* Rh2Ni5Al7 (P2/m), neutral Al vacancy (site 1 of 4), 28-atom cell, from the pure elements: LDA (remark: doubtful: it includes the strain energy of another functional's geometry) defect formation energy 3.0 eV
* BaSb2O4 (C2/m): r2SCAN+D3(BJ) formation energy -2.1 eV/atom
* Nb3V2C2N3 (P3m1), Mo substituting for Nb (site 1 of 3), 1 in 12: PET-OMAD-S (machine-learned potential) energy of substitution 0.2 eV
* CaLaAuCu (F-43m), neutral La-on-Au antisite, 32-atom cell: r2SCAN+SOC electronic DOS in a window of about ±0.4 eV centered on the Fermi energy 0.703 states/eV per atom
* CuBSSe (I212121), substitutional arsenic on the sulfur site (As_S), substituted fraction x = 1/8: HISS calculated widest band gap in the vicinity of the Fermi level 1.517 eV, calculated ε(lowest unoccupied) − ε(highest occupied) 1.181 eV, total spin moment m_s of the cell 1 μB, maximum site-projected spin moment 0.212 μB
* tetragonal SiS2 (I-42d), W substituting for Si, 1 in 8: OFR2 median of the optical transition energies 5.674 eV
* Rb2CoF4 (I4/mmm): HSE06 maximum site-projected spin moment 2.776 μB
* SrVZnF6 (P312), neutral vanadium self-interstitial, vs. pure elements, 27 atoms/cell: SOGGA (remark: doubtful: it includes the strain energy of another functional's geometry) defect formation energy 3.1 eV
* CrPd3Au2 (P2/m), substitutional iron on the chromium site (Fe_Cr), substituted fraction x = 1/4: PBEsol a 3.975 angstrom, lattice parameter b 3.841 angstrom, cell parameter along the c axis 6.265 angstrom, doped-site bond distance d_avg, averaged over the 12 nearest neighbours 2.746 angstrom, ΔV_atom/V_atom -0.313 %
* Mg2Zn3SSe4 (R3m), substitutional bismuth on the magnesium site (Bi_Mg) (site 2 of 2), substituted fraction x = 1/8: r2SCAN energy of substitution 4.3 eV
* NaMoF6 (Fm-3m), (001) face, 12.5 Å thick film: optB88-vdW electronic DOS in a window of about ±0.2 eV centered on the Fermi energy 0.869 states/eV per atom, spin polarization near E_F 99.84 %, maximum site-projected spin moment 0.844 μB
* CoTi2Si2 (P4/mbm), (100) surface, 11.8 Å film: LDA work function Φ 4.0 eV
* CaPd4Bi2 (P42/mnm): r2SCAN electronic DOS in a window of about ±0.4 eV centered on the Fermi energy 0.506 states/eV per atom
* ZrWAg (P4/nmm): r2SCAN a 3.166 angstrom, cell parameter along the c axis 11.21 angstrom, calculated density 11.32 g/cm^3, average nearest-neighbor distance ⟨d_NN⟩ 2.820 angstrom, average distance between Zr and its 14 nearest neighbours 3.134 angstrom
* Ag2SO3 (P21/c), Ga substituting for S, 1 in 8: DSH calculated ε(lowest unoccupied) − ε(highest occupied) 1.704 eV, total spin moment m_s of the cell 1 μB, maximum site-projected spin moment 0.347 μB
* KAcSeTe (R3m), substitutional bismuth on the selenium site (Bi_Se), substituted fraction x = 1/7: PBEsol calculated widest band gap in the vicinity of the Fermi level 1.190 eV, calculated ε(lowest unoccupied) − ε(highest occupied) 0.000 eV